Computed values

HfS<sub>2</sub>Se<sub>2</sub>Ti, ultrathin sheet
functional: r2SCAN
conduction band minimum below the vacuum level: 5.45 eV

BaNOY (#29), (100) facet, t<sub>film</sub> = 7.1 Å
functional: HSE06
conduction band minimum below the vacuum level: 1.25 eV

Hg<sub>2</sub>SeTe<sub>2</sub>Zn (#8), (010) facet, t<sub>film</sub> = 6.6 Å
functional: HSE06
conduction band minimum below the vacuum level: 3.87 eV

Sr2HfSnO6 (I4/m), (100) surface, 11.4 Å film
functional: LDA
conduction band minimum below the vacuum level: 3.51 eV

BaInP (Pnma), (100) surface, 3.8 Å film
functional: optB88-vdW
conduction band minimum below the vacuum level: 2.37 eV

CsLi<sub>2</sub>Sb (#59), (100) facet, t<sub>film</sub> = 19.1 Å
functional: r2SCAN+SOC
conduction band minimum below the vacuum level: 2.09 eV

HgMgTe<sub>2</sub> (#122), (110) facet, t<sub>film</sub> = 11.4 Å
functional: PBEsol
conduction band minimum below the vacuum level: 4.00 eV

Cl<sub>2</sub>KTl (#160), (11-20) facet, t<sub>film</sub> = 6.5 Å
functional: mBEEF
conduction band minimum below the vacuum level: 1.93 eV

LaYAsSb (R3m), (11-20) surface, 4.3 Å film
functional: AM05
conduction band minimum below the vacuum level: 3.04 eV

BaLaNO (#29), (100) facet, t<sub>film</sub> = 11.1 Å
functional: r2SCAN+rVV10
conduction band minimum below the vacuum level: 1.15 eV

F<sub>5</sub>K<sub>2</sub>Ti (#71), (100) facet, t<sub>film</sub> = 4.0 Å
functional: r2SCAN
conduction band minimum below the vacuum level: 0.79 eV

CaCl<sub>4</sub>CsRb, film with its surfaces parallel to the (100) planes, ~8 Å thick
functional: HSEsol
conduction band minimum below the vacuum level: 1.13 eV

S<sub>3</sub>SeSn<sub>2</sub> (#12), ultrathin sheet, number of layers: 1
functional: r2SCAN
conduction band minimum below the vacuum level: 5.16 eV

S<sub>4</sub>TeZn<sub>5</sub> (#82), (100) facet, t<sub>film</sub> = 13.0 Å
functional: PBEsol
conduction band minimum below the vacuum level: 4.09 eV

Cl<sub>4</sub>Cu<sub>2</sub>KTl (#23), (010) facet, t<sub>film</sub> = 18.4 Å
functional: r2SCAN
conduction band minimum below the vacuum level: 3.07 eV

AsGa (#136), (100) facet, t<sub>film</sub> = 6.9 Å
functional: PBEsol+D3(BJ)
conduction band minimum below the vacuum level: 4.27 eV
experiment: AsGa (F-43m): electron affinity 4 eV (single crystal, (100) face, photoemission yield spectroscopy)